Simulation summary

ωB97M(2)//PBE0-D3(BJ) predicts that the gas-phase reaction Si(OH)(OMe)3 → Si(OH)(OMe)2 + OMe (remark: not checked against measurements) has a bond dissociation enthalpy at 298 K of 519.3 kJ/mol. PBE0-D3(BJ) gives the gas-phase reaction Si(SiH3)Cl3 → Si(SiH3)Cl2 + Cl a bond dissociation enthalpy at 298 K of 438.0 kJ/mol and a reaction entropy at 298 K and 1 bar of 150 J/(mol K). r2SCAN-D4//PBE0-D3(BJ) predicts that the gas-phase reaction Co(CO)2(NO)(NCMe) → Co(CO)2(NO) + MeCN (NCMe: acetonitrile) (remark: this method missed its lab check; the program warned about an electronic state) has a bond dissociation enthalpy at 298 K of 117.0 kJ/mol. PBE0-D3(BJ) gives the gas-phase reaction BMe2(NiPr2) → BMe2 + NiPr2 (remark: not checked against measurements) a bond dissociation enthalpy at 298 K of 478.9 kJ/mol and a reaction entropy at 298 K and 1 bar of 217 J/(mol K). ωB97M-V//PBE0-D3(BJ) predicts that the gas-phase reaction Cu(hfac)(thf) → Cu(hfac) + THF (hfac: hexafluoroacetylacetonato, thf: tetrahydrofuran) (remark: this method missed its lab check) has a bond dissociation enthalpy at 298 K of 103.8 kJ/mol, a Gibbs energy of reaction at 298 K and 1 bar of 58 kJ/mol, a Gibbs energy of reaction at 500 K and 1 bar of 24 kJ/mol and a Gibbs energy of reaction at 700 K and 1 bar of -10 kJ/mol. ωB97M-V//PBE0-D3(BJ) predicts that the gas-phase reaction GaMe2Et → GaMeEt + Me (remark: not checked against measurements) has a bond dissociation enthalpy at 298 K of 316.7 kJ/mol, a Gibbs energy of reaction at 298 K and 1 bar of 272 kJ/mol, a Gibbs energy of reaction at 500 K and 1 bar of 240 kJ/mol and a Gibbs energy of reaction at 700 K and 1 bar of 208 kJ/mol. CCSD(T)//PBE0-D3(BJ) predicts that the gas-phase reaction GeCl4(SMe2) → GeCl4 + Me2S (remark: not checked against measurements; a ligand is only loosely held) has a bond dissociation enthalpy at 298 K of 12.3 kJ/mol. CCSD(T)//PBE0-D3(BJ) predicts that the gas-phase reaction GeMe2(NH2)2 → GeMe(NH2)2 + Me has a bond dissociation enthalpy at 298 K of 330.6 kJ/mol. r2SCAN-D4//PBE0-D3(BJ) predicts that the gas-phase reaction Cu(acac)(thf) → Cu(acac) + THF (acac: acetylacetonato, thf: tetrahydrofuran) (remark: this method missed its lab check) has a bond dissociation enthalpy at 298 K of 90.7 kJ/mol. PBE0-D3(BJ) predicts that the gas-phase reaction Zr(CF3)(NMe2)3 → Zr(CF3)(NMe2)2 + NMe2 (remark: not checked against measurements; a species has a lower, rearranged form) has a bond dissociation enthalpy at 298 K of 369.1 kJ/mol and a reaction entropy at 298 K and 1 bar of 202 J/(mol K). r2SCAN-D4//PBE0-D3(BJ) gives the gas-phase reaction BiCl2I → BiCl2 + I (remark: not checked against measurements) a bond dissociation enthalpy at 298 K of 195.1 kJ/mol. PBE0-D3(BJ) gives the gas-phase reaction WF4(OH)2 → WF3(OH)2 + F a bond dissociation enthalpy at 298 K of 446.0 kJ/mol and a reaction entropy at 298 K and 1 bar of 138 J/(mol K). r2SCAN-D4//PBE0-D3(BJ) gives the gas-phase reaction ZnCl(NH2) → ZnCl + NH2 (remark: not checked against measurements) a bond dissociation enthalpy at 298 K of 327.6 kJ/mol. r2SCAN-D4//PBE0-D3(BJ) predicts that the gas-phase reaction Ta(OH)2 → Ta(OH) + OH (remark: not checked against measurements; a ground state's spin is unsure; spin-orbit coupling is treated only roughly) has a bond dissociation enthalpy at 298 K of 579.5 kJ/mol. CCSD(T)//PBE0-D3(BJ) gives the gas-phase reaction CuCp2 → CuCp + Cp (remark: not checked against measurements; a large T1 diagnostic) a bond dissociation enthalpy at 298 K of 208.1 kJ/mol. CCSD(T)//PBE0-D3(BJ) gives the gas-phase reaction Fe(CO)4(SMe2) → Fe(CO)4 + Me2S (remark: a ground state's spin is unsure; a large T1 diagnostic) a bond dissociation enthalpy at 298 K of 155.9 kJ/mol. ωB97M-V//PBE0-D3(BJ) predicts that the gas-phase reaction SnH3Et → SnH2Et + H has a bond dissociation enthalpy at 298 K of 317.2 kJ/mol, a Gibbs energy of reaction at 298 K and 1 bar of 282 kJ/mol, a Gibbs energy of reaction at 500 K and 1 bar of 258 kJ/mol and a Gibbs energy of reaction at 700 K and 1 bar of 233 kJ/mol. ωB97M-V//PBE0-D3(BJ) gives the gas-phase reaction P(NHtBu)3 → P(NHtBu)2 + NHtBu (remark: not checked against measurements) a bond dissociation enthalpy at 298 K of 319.5 kJ/mol, a Gibbs energy of reaction at 298 K and 1 bar of 252 kJ/mol, a Gibbs energy of reaction at 500 K and 1 bar of 204 kJ/mol and a Gibbs energy of reaction at 700 K and 1 bar of 157 kJ/mol. ωB97M(2)//PBE0-D3(BJ) gives the gas-phase reaction MoCl(NMe2)4 → Mo(NMe2)4 + Cl (remark: the functionals disagree widely) a bond dissociation enthalpy at 298 K of 292.0 kJ/mol. CCSD(T)//PBE0-D3(BJ) gives the gas-phase reaction ZnMe(OH) → Zn(OH) + Me (remark: the same calculation in ωB97M-V missed its lab check) a bond dissociation enthalpy at 298 K of 328.5 kJ/mol. PBE0-D3(BJ) gives the gas-phase reaction InMe2(OSiMe3) → InMe2 + OSiMe3 (remark: not checked against measurements) a bond dissociation enthalpy at 298 K of 392.2 kJ/mol and a reaction entropy at 298 K and 1 bar of 177 J/(mol K). CCSD(T)//PBE0-D3(BJ) gives the gas-phase reaction HfF4(py) → HfF4 + pyridine (py: pyridine) (remark: not checked against measurements) a bond dissociation enthalpy at 298 K of 110.1 kJ/mol. CCSD(T)//PBE0-D3(BJ) gives the gas-phase reaction HfCl3(OtBu) → HfCl2(OtBu) + Cl (remark: not checked against measurements) a bond dissociation enthalpy at 298 K of 510.1 kJ/mol. ωB97M(2)//PBE0-D3(BJ) predicts that the gas-phase reaction SnMeF3 → SnF3 + Me has a bond dissociation enthalpy at 298 K of 304.8 kJ/mol.